{"compound": "SrZn2Sn2", "space_group": "P21/m", "method": "LDA (VWN)", "electronic density of states near the Fermi level (within about 0.2 eV) [states/eV per atom]": 0.197}
{"compound": "Cs4TaSb3N8", "space_group": "#81", "method": "B3LYP", "computed energy band gap [eV]": 3.05}
{"compound": "Ti2Si2O7", "space_group": "#12", "method": "PBEsol", "volume [Å³ per atom]": 11.0}
{"compound": "Cd3CaO4", "space_group": "Cmmm", "method": "PBEsol", "B_0 [GPa]": 136}
{"compound": "Hg2ZnSeTe2", "space_group": "P3m1", "system": "at 2 GPa", "method": "r2SCAN+D3(BJ)", "volume [Å³ per atom]": 29.4}
{"compound": "Ga2S2Te", "space_group": "#109", "system": "uniaxial strain ε = +1% along [100]", "method": "SevenNet-l3i5 (machine-learned potential)", "energy difference ΔE with respect to the unstrained lattice [meV/atom]": 0.335, "σ (uniaxial, tension positive) [GPa]": 0.394}
{"compound": "Ti4SnC2Se", "space_group": "#187", "system": "at a pressure of 10 GPa", "method": "TM", "volume [Å³ per atom]": 13.2}
{"compound": "LaCdIn", "space_group": "P63mc", "method": "PBEsol", "electronic density of states near the Fermi level (within about 0.2 eV) [states/eV per atom]": 0.185}
{"compound": "HfZr2PdNi3Sb4", "space_group": "#6", "system": "+1.6% biaxial (001) strain at constant perpendicular cell length", "method": "r2SCAN-L", "electronic density of states near the Fermi level (within about 0.4 eV) [states/eV per atom]": 0.479}
{"compound": "YFeGa", "space_group": "#129", "method": "rSCAN", "volume [Å³ per atom]": 18.9}
{"compound": "CoInAl2", "space_group": "#63", "method": "LDA", "electronic density of states near the Fermi level (within about 0.2 eV) [states/eV per atom]": 0.426}
{"compound": "ordered In0.5Ga0.5P0.25Sb0.75", "space_group": "#156", "system": "at a pressure of 6 GPa", "method": "PBEsol", "volume [Å³ per atom]": 26.6}
{"compound": "In4Bi3Sb", "space_group": "#107", "method": "HSE06", "electronic density of states near the Fermi level (within about 0.2 eV) [states/eV per atom]": 0.197}
{"compound": "cerium disulfide", "space_group": "#129", "method": "LDA", "remark": "doubtful: it includes the strain energy of another functional's geometry", "ΔE_f [eV/atom]": -1.89, "experiment": "CeS2 (phase not stated): formation enthalpy -146.3 kcal/mol (298 K)"}
{"compound": "C6H5FN2", "space_group": "P-1", "system": "at 4.5 GPa", "method": "r2SCANh", "computed energy band gap [eV]": 4.14}
{"compound": "InSbSeTe2", "space_group": "#160", "system": "at a pressure of 2 GPa", "method": "r2SCAN+D3(BJ)", "strong-absorption onset (α = 10 μm⁻¹) [eV]": 1.283, "reflectance R at λ = 589 nm [%]": 49.28, "index of refraction at 589 nm": 4.196, "extinction coefficient at 589 nm": 2.468, "index of refraction at 193 nm": 1.209, "extinction coefficient at 193 nm": 1.675}
{"compound": "C4H10N2O2", "space_group": "#62", "system": "+1.6% biaxial (100) strain at constant perpendicular cell length", "method": "PBEsol+D3(BJ)", "m_h* (harmonic average over directions) [m₀]": 3.288}
{"compound": "Lu2CuO4", "space_group": "#139", "method": "LDA+U", "electronic density of states near the Fermi level (within about 0.2 eV) [states/eV per atom]": 0.098}
{"compound": "MoIrAu", "space_group": "#11", "method": "PBEsol", "B_0 [GPa]": 283}
{"compound": "CaOF", "space_group": "C2/m", "method": "HSEsol+SOC", "computed energy band gap [eV]": 5.89}
{"compound": "Rh6CuNiAl4", "space_group": "#139", "system": "(001)-plane biaxial strain: +2.4%", "method": "PBEsol", "electronic density of states near the Fermi level (within about 0.4 eV) [states/eV per atom]": 0.721, "spin polarization near E_F [%]": -22.18, "maximum local spin moment [Bohr magnetons]": 0.769, "average in-plane normal stress (+ tensile, − compressive) [GPa]": 7.032}
{"compound": "HfZr2S5Te", "space_group": "#1", "system": "(001)-plane biaxial strain: +1%", "method": "HSE06+D3", "remark": "doubtful", "average electron effective mass [m₀]": 0.65}
{"compound": "Sc6In2N", "space_group": "#225", "system": "(111)-plane biaxial strain: +1.5%", "method": "r2SCAN", "volume [Å³ per atom]": 20.8}
{"compound": "NbFe6Ge4Si2", "space_group": "#191", "method": "PBEsol", "remark": "doubtful", "ΔE_f [eV/atom]": -0.38}
{"compound": "BaYO6I", "space_group": "#149", "method": "PBEsol", "volume [Å³ per atom]": 16.6}
{"compound": "Pb3HgTe4", "space_group": "P4/mmm", "system": "at 4 GPa", "method": "SCAN", "remark": "doubtful: the average over energy may be far from the value at the Fermi level itself, and can even change the other way", "electronic density of states near the Fermi level (within about 0.2 eV) [states/eV per atom]": 0.321}
{"compound": "carbon disulfide", "space_group": "#64", "method": "r2SCAN+rVV10", "volume [Å³ per atom]": 25.2}
{"compound": "NiAuSn8", "space_group": "C222", "system": "-3% biaxial strain in the (001) plane", "method": "r2SCAN", "electronic density of states near the Fermi level (within about 0.2 eV) [states/eV per atom]": 0.371, "average in-plane normal stress (+ tensile, − compressive) [GPa]": -4.917}
{"compound": "Ag2PbSiO4", "space_group": "#82", "method": "r2SCAN+D3(BJ)", "remark": "doubtful: it includes the strain energy of another functional's geometry", "ΔE_f [eV/atom]": -1.46}
{"compound": "SrCu2O3", "space_group": "Pmmn", "system": "-3% uniaxial strain along [001], other dimensions held", "method": "r2SCAN", "computed energy band gap [eV]": 0.00}
{"compound": "TaPt2S2Se4", "space_group": "#156", "method": "TASK", "computed energy band gap [eV]": 0.00}
{"compound": "Ru2Co7Ni", "space_group": "#156", "system": "at a pressure of 20 GPa", "method": "PBEsol", "volume [Å³ per atom]": 10.3}